## WMo₂Pt₂ in I4mm
r²SCAN results
density ρ: 16.29 g cm⁻³
average nearest-neighbor distance: 2.704 Å
cell length a: 3.276 Å
unit-cell edge length c: 14.55 Å
mean Pt-site bond distance (CN = 14): 2.904 Å

## Ti₂Co₃Ge in P6₃/mmc
GGA-PBEsol results
density ρ: 7.762 g cm⁻³
average nearest-neighbor distance: 2.433 Å
cell length a: 4.798 Å
unit-cell edge length c: 7.406 Å
mean Ti-site bond distance (CN = 16): 2.788 Å
lab value: a = 4.867, c = 7.59 Å (MgZn2 type, x-ray diffraction)

## Sr₂C₃ in Pnnm
HSE results
density ρ: 3.465 g cm⁻³
average nearest-neighbor distance: 1.861 Å
cell length a: 5.802 Å
b-axis lattice constant: 7.305 Å
unit-cell edge length c: 4.778 Å
mean Sr-site bond distance (CN = 5): 2.715 Å

## CoRh in Pnma
r²SCAN results
density ρ: 10.68 g cm⁻³
average nearest-neighbor distance: 2.571 Å
cell length a: 4.600 Å
b-axis lattice constant: 4.201 Å
unit-cell edge length c: 5.209 Å
mean Rh-site bond distance (CN = 12): 2.616 Å

## Ga₄S₄TeSe in Cm
HSE06+D3 results
density ρ: 4.315 g cm⁻³
average nearest-neighbor distance: 2.340 Å
cell length a: 21.19 Å
b-axis lattice constant: 3.650 Å
unit-cell edge length c: 6.127 Å
angle β between the conventional lattice vectors a and c: 94.81 °

## Pb3Nb2TiO9 in P-3m1
r²SCAN results
density ρ: 8.516 g cm⁻³
average nearest-neighbor distance: 2.157 Å
cell length a: 5.677 Å
unit-cell edge length c: 6.981 Å
mean Pb-site bond distance (CN = 12): 2.843 Å

## NiAgPd₂Au₂ in P3m1
GGA-PBEsol results
density ρ: 14.15 g cm⁻³
average nearest-neighbor distance: 2.660 Å
cell length a: 4.408 Å
unit-cell edge length c: 5.394 Å
mean Au-site bond distance (CN = 14): 2.883 Å

## Pb3Zn5S6Se2 in P3m1
r²SCAN results
density ρ: 5.413 g cm⁻³
average nearest-neighbor distance: 2.491 Å
cell length a: 3.923 Å
unit-cell edge length c: 29.89 Å
mean Pb-site bond distance (CN = 4): 2.873 Å